DFT results

Y3AuNiCuAl3 (space group P-6) / PBEsol / K_0: 97 GPa
RaAu2Br6 (space group Immm) / PBEsol / K_0: 28 GPa
Ag2SnSTe2 (space group Cmc21) / PBEsol / K_0: 48 GPa
Cu2CdSiS2Te2 (space group C2) / BEEF-vdW / K_0: 53 GPa
Ca2NiAuIn4 (space group Amm2) / HSE06 / K_0: 61 GPa
CsInO2 (space group R3m) / PBEsol / K_0: 91 GPa
AgZn2AlO4 (space group I-42m) / PBEsol / K_0: 138 GPa
Zn3Al2Te6 (space group R3) / PBEsol / K_0: 36 GPa
InGaAl2Sb3As (space group Cm) / PET-OMat-S (machine-learned potential) / K_0: 48 GPa
KNa4F5 (space group R-3m) / PBEsol / K_0: 44 GPa
TaHfWMo (space group F-43m) / PBEsol / K_0: 215 GPa
Pt2CuAl3 (space group P-3m1) / PET-OMat-S (machine-learned potential) / K_0: 150 GPa
LaGa3Al (space group I4mm) / MACE-MPA-0 (machine-learned potential) / K_0: 62 GPa
RbLi2As (space group R-3m) / PBEsol / K_0: 21 GPa
Pb4GeSe2Te3 (space group R3m) / PBEsol / K_0: 50 GPa
BaBi (space group P-6m2) / LDA / K_0: 31 GPa